Calculated properties

Q: What does SCAN give for a 2D sheet of GeSe?
A: The IP is 4.7 eV.

Task: estimate the DFT (PBE) result for a (001) slab of fcc Ir in Fm-3m (15.3 Å film).
Answer: electronic density of states near the Fermi level (within about 0.2 eV) 1.050 states/eV per atom

Q: What does rev-vdW-DF2 give for a 2D sheet of TlAlBr4 in C2/m (1 layer)?
A: The E_f is -1.1 eV/atom.

Task: estimate the r2SCAN meta-GGA result for YNi2B2C in I4/mmm.
Answer: electronic density of states near the Fermi level (within about 0.2 eV) 0.482 states/eV per atom

Task: estimate the r2SCAN meta-GGA result for a (10-10) slab of NbTa2O6 in P-3m1 (6.3 Å film).
Answer: electronic density of states near the Fermi level (within about 0.2 eV) 0.388 states/eV per atom

Q: What does HSE06 hybrid DFT give for a (0001) slab of KMo3S3 in P6_3/m (8.8 Å film)?
A: The calculated bandgap energy is 0.2 eV.

Q: What does DFT-LDA give for a (11-20) slab of PdAu in R-3m (9.8 Å film)?
A: The calculated bandgap energy is 0.0 eV.

Q: What does SevenNet-l3i5 (machine-learned potential) give for Fe substituting for Al in IrAl2 in P4/mmm (1 in 16)?
A: The energy of substitution is 1.0 eV.